Calculated properties

Crystal & Symmetry & System & Method & Remark & Result \\
\hline
cubic BN & - & pair made of a boron vacancy and a magnesium dopant on a boron site & HSE & Mg_B–v_B(+1) can rearrange into a lower defect; the host may rearrange around Mg_B–v_B(+1); Mg_B–v_B can rearrange into a lower defect; shallow levels aren't counted & highest stable charge 1 e \\
GaN & - & beryllium dopant on a gallium site & HSE & shallow levels aren't counted & highest stable charge 0 e; lowest stable charge -1 e \\
4H-SiC & P63mc & S on C's site next to interstitial F & HSE & shallow levels aren't counted & highest stable charge 3 e; lowest stable charge -1 e \\
m-HfO$_{2}$ & - & pair made of a silicon dopant on a hafnium site and a carbon dopant on an oxygen site & HSE & C_O–Si_Hf(+6) has rearranged away from the named sites; C_O–Si_Hf(+6) may not be converged; shallow levels aren't counted & highest stable charge 6 e \\
Si & - & pair made of a silicon interstitial and bismuth on a lattice site & HSE & shallow levels aren't counted & highest stable charge 3 e; lowest stable charge -1 e \\
GaInO$_{4}$Zn & P2/m, monoclinic & pair made of a nitrogen dopant on an oxygen site and a nitrogen dopant on an oxygen site, an ordered alloy & HSE & N_O–N_O(+4) can rearrange into a lower defect; N_O–N_O(+4) may not be converged; shallow levels aren't counted & highest stable charge 4 e \\
β-Ga$_{2}$O$_{3}$ & C2/m, monoclinic & pair made of a chlorine dopant on an oxygen site and a carbon dopant on an oxygen site & HSE & C_O–Cl_O(+5) may not be converged; the host may rearrange around C_O–Cl_O(+5); shallow levels aren't counted & highest stable charge 5 e \\
wurtzite AlN & P63mc & Ga on Al's site next to S on N's site & HSE & shallow levels aren't counted & highest stable charge 1 e; lowest stable charge -1 e \\
rutile GeO2 & P42/mnm & As on Ge's site next to interstitial H & HSE & shallow levels aren't counted & highest stable charge 2 e; lowest stable charge 0 e \\
OZn & - & pair made of a tin dopant on a zinc site and an aluminum dopant on a zinc site & HSE & shallow levels aren't counted & highest stable charge 3 e; lowest stable charge 1 e \\
baddeleyite (O$_{2}$Zr) & - & pair made of a carbon dopant on an oxygen site and an aluminum dopant on a zirconium site & HSE & the host may rearrange around Al_Zr–C_O(+5); Al_Zr–C_O(+5) may not be converged; shallow levels aren't counted & highest stable charge 5 e \\
MgO & Fm-3m & F on O's site next to a vacancy of O & HSE & shallow levels aren't counted & highest stable charge 3 e; lowest stable charge 1 e \\
alpha-quartz O$_{2}$Si & - & pair made of a fluorine dopant on an oxygen site and a fluorine dopant on an oxygen site & HSE & shallow levels aren't counted & highest stable charge 2 e; lowest stable charge -2 e \\
C-type O$_{3}$Sc$_{2}$ & - & pair made of a zirconium dopant on a scandium site and a silicon dopant on a scandium site & HSE & shallow levels aren't counted & highest stable charge 2 e; lowest stable charge -2 e \\
HfO$_{4}$Si & I4$_{1}$/amd, tetragonal & oxygen divacancy & HSE & shallow levels aren't counted & highest stable charge 4 e; lowest stable charge -4 e \\
beta-N$_{4}$Si$_{3}$ & P6$_{3}$/m, hexagonal & pair made of a hafnium dopant on a silicon site and a boron dopant on a silicon site & HSE & shallow levels aren't counted & highest stable charge 0 e \\
zinc-blende InP & F-43m & In vacancy & HSE & v_In(0) can rearrange into a lower defect; the host may rearrange around v_In(0); v_In can rearrange into a lower defect; shallow levels aren't counted & highest stable charge 0 e \\
2H-MoS2 & P63/mmc & C on S's site next to Ta on Mo's site & HSE & shallow levels aren't counted & highest stable charge -1 e; lowest stable charge -2 e \\
HfO$_{4}$Zr & Pc, monoclinic & pair made of a scandium dopant on a hafnium site and an aluminum dopant on a zirconium site, an ordered alloy & HSE & Al_Zr–Sc_Hf(+2) can rearrange into a lower defect; the host may rearrange around Al_Zr–Sc_Hf(+2); Al_Zr–Sc_Hf can rearrange into a lower defect; shallow levels aren't counted & highest stable charge 2 e \\
zinc-blende GeSi & - & pair made of a silicon vacancy and a phosphorus dopant on a germanium site, an ordered alloy & HSE & shallow levels aren't counted & highest stable charge 1 e; lowest stable charge -2 e \\
rutile SnO2 & P42/mnm & Zn on Sn's site next to interstitial H & HSE & the host may rearrange around Zn_Sn–H_i(+1); shallow levels aren't counted & highest stable charge 1 e \\
AsGa & - & pair made of a tellurium dopant on an arsenic site and an oxygen dopant on an arsenic site & HSE & shallow levels aren't counted & highest stable charge 2 e \\
GaP & - & pair made of a silicon dopant on a gallium site and a nitrogen dopant on a phosphorus site & HSE & shallow levels aren't counted & highest stable charge 1 e; lowest stable charge -1 e \\
bixbyite In$_{2}$O$_{3}$ & Ia$\bar{3}$, cubic & pair made of fluorine in an interstitial position and a molybdenum dopant on an indium site & HSE & Mo_In–F_i(+2) is lower with its parts further apart; shallow levels aren't counted & highest stable charge 2 e \\
ZnTe & F-43m & P on Te's site next to a vacancy of Te & HSE & P_Te–v_Te can rearrange into a lower defect; shallow levels aren't counted & highest stable charge 1 e \\
anatase O$_{2}$Ti & - & pair made of a fluorine dopant on an oxygen site and an aluminum dopant on a titanium site & HSE & shallow levels aren't counted & highest stable charge 1 e; lowest stable charge 0 e \\
hexagonal La2O3 & P-3m1 & C on O's site & HSE & the host may rearrange around C_O(+6); C_O(+6) may not be converged; shallow levels aren't counted & highest stable charge 6 e \\
CaF2 & Fm-3m & O on F's site next to a vacancy of Ca & HSE & O_F–v_Ca can rearrange into a lower defect; shallow levels aren't counted & highest stable charge 2 e \\
cubic O$_{3}$Y$_{2}$ & - & pair made of a zirconium dopant on an yttrium site and a hafnium dopant on an yttrium site & HSE & shallow levels aren't counted & highest stable charge 2 e; lowest stable charge -1 e \\
SeZn & - & pair made of a selenium vacancy and a lithium dopant on a zinc site & HSE & shallow levels aren't counted & highest stable charge 1 e; lowest stable charge -1 e \\